DFT (PBE) run on PtAuSn8 [C222, No. 21], under biaxial strain of -1.2% in the (010) plane finished: energy relative to the unstrained structure = 1.370 meV per atom, mean in-plane stress (negative in compression) = -0.793 GPa
DFT-LDA run on Pb2MgMoO6 [I4/m, No. 87], under biaxial strain of -3% in the (001) plane finished: energy relative to the unstrained structure = 15.38 meV per atom, mean in-plane stress (negative in compression) = -7.008 GPa
DFT (PBE) run on In4AlGaSb6 [P3m1, No. 156], under biaxial strain of -0.8% in the (0001) plane (remark: doubtful) finished: energy relative to the unstrained structure = 1.226 meV per atom
Stillinger-Weber (force field) run on Mo3SSe3Te2, nanosheet, both in-plane lattice constants changed by -0.5% finished: energy relative to the unstrained structure = 0.614 meV per atom, mean normal membrane stress (tension positive) = -0.610 N/m
DFT (PBEsol) run on CdInAlO4 [R3m], -2% uniaxial strain along [11-20] finished: energy relative to the unstrained structure = 2.230 meV per atom, σ (uniaxial, tension positive) = -2.858 GPa
SevenNet-0 (machine-learned potential) run on ε-FeSi-type NiSi, uniaxial [110] strain of +3% finished: energy relative to the unstrained structure = 2.120 meV per atom, σ (uniaxial, tension positive) = 1.872 GPa
rigid-ion Morse (force field) run on 2H-CuAlO2 [P63/mmc], +2.4% biaxial strain in the (0001) plane, other dimensions held finished: energy relative to the unstrained structure = 13.16 meV per atom, mean in-plane stress (negative in compression) = 8.462 GPa
MACE-MPA-0 (machine-learned potential) run on B2 ScRu [Pm-3m], -2.4% uniaxial strain along [001] finished: energy relative to the unstrained structure = 6.892 meV per atom, σ (uniaxial, tension positive) = -5.557 GPa
r2SCAN meta-GGA run on Au9InSn2 [P2], +3.6% biaxial strain in the (001) plane (remark: doubtful) finished: energy relative to the unstrained structure = 9.337 meV per atom
r2SCAN+D3(BJ) run on zinc-blende InAs [F-43m], -1.6% biaxial strain in the (001) plane finished: energy relative to the unstrained structure = 3.701 meV per atom, mean in-plane stress (negative in compression) = -1.342 GPa
MACE-MPA-0 (machine-learned potential) run on HfSnS4 [Cmmm, No. 65], under biaxial strain of -0.75% in the (001) plane finished: energy relative to the unstrained structure = 0.796 meV per atom, mean in-plane stress (negative in compression) = -0.743 GPa
PET-OMat-S (machine-learned potential) run on BaPbZr2O6 [Pmm2, No. 25], uniaxial [100] strain of -1.2% finished: energy relative to the unstrained structure = 1.428 meV per atom, σ (uniaxial, tension positive) = -2.446 GPa
DFT (PBE) run on cubic CdF2, under biaxial strain of +0.8% in the (111) plane finished: energy relative to the unstrained structure = 0.309 meV per atom, mean in-plane stress (negative in compression) = 0.664 GPa
PET-OMat-S (machine-learned potential) run on InGa4As2Sb3 [R3m, No. 160], under biaxial strain of +2% in the (0001) plane finished: energy relative to the unstrained structure = 7.406 meV per atom, mean in-plane stress (negative in compression) = 1.993 GPa
MACE-MPA-0 (machine-learned potential) run on Mg3MnTe4 [P-4m2, No. 115], under biaxial strain of +2.25% in the (001) plane finished: energy relative to the unstrained structure = 3.840 meV per atom, mean in-plane stress (negative in compression) = 0.791 GPa
GFN1-xTB (tight binding) run on zinc blende AlAs [F-43m, No. 216], under biaxial strain of -1% in the (001) plane finished: energy relative to the unstrained structure = 1.044 meV per atom, mean in-plane stress (negative in compression) = -0.804 GPa